DFT results

We ran r2SCAN+rVV10 on V5La4Pb6Ba2S22 (space group #2) and found that its volume is 23.2 A^3/atom.

When La3N4H3 (space group #107) is calculated with DFT (r2SCAN), the volume is 14.8 A^3/atom.